Calculated properties

r²SCAN+rVV10 run on CuSb3(10-17) slab in R-3m finished: WF = 4.47 eV
r²SCAN+rVV10 run on Gd5Ni2Sb(001) slab in I4/mcm finished: WF = 3.77 eV
r2SCAN meta-GGA run on Pd6Ag3Ge(001) slab in P2_1/m finished: WF = 4.36 eV
r²SCAN+rVV10 run on In4SbS8 in F-43m, (210) surface finished: WF = 5.96 eV
r2SCAN meta-GGA run on Sc2MgO(10-14) slab in R-3m finished: WF = 3.32 eV
r2SCAN meta-GGA run on Hf3Cu4Si4(011) slab in Immm finished: WF = 3.87 eV
r²SCAN+rVV10 run on NaBa2O in Cmme, (001) surface finished: WF = 2.70 eV
r2SCAN meta-GGA run on HfAl(110) slab in P4/mmm finished: WF = 3.82 eV
r2SCAN meta-GGA run on NiAs-type manganese antimonide(11-23) slab in P6_3/mmc finished: WF = 4.40 eV
r2SCAN meta-GGA run on V5C2(131) slab in C2/m finished: WF = 3.78 eV
r²SCAN+rVV10 run on Cu2SnTe3 in Imm2, (100) surface finished: WF = 5.12 eV
r2SCAN meta-GGA run on Nb3Ga2 in P4/mbm, (211) surface finished: WF = 4.35 eV